Computed values

formula  case  method  remark  result
transition state for gas-phase oxidative addition of N2H4 to RuCl4 to give Ru(NH2)2Cl4  triplet path, step 2 of 2  ωB97X-D3(BJ)  spin-contaminated  N-N distance (bond that the reaction breaks) 2.16 Å; N-N Mayer bond order (bond that the reaction breaks) 0.28; Ru-N distance (shorter bond that the reaction forms) 1.91 Å; Ru-N Mayer bond order (shorter bond that the reaction forms) 0.96; Ru-N distance (longer bond that the reaction forms) 2.08 Å; Ru-N Mayer bond order (longer bond that the reaction forms) 0.57
gas-phase oxidative addition of N$_2$H$_4$ to NiCl$_2$ to form Ni(NH$_2$)$_2$Cl$_2$  -  ωB97X-V  spin-contaminated; a species has a lower, rearranged form; the path may end in a higher isomer of the product  N-N distance (broken bond, in the product) 3.59 Å; N-N Mayer bond order (broken bond, in the product) 0.07; Ni-N distance (new bond in the product) 1.79 Å; Ni-N Mayer bond order (new bond in the product) 0.92; Hirshfeld charge on the Ni in the product 0.18 e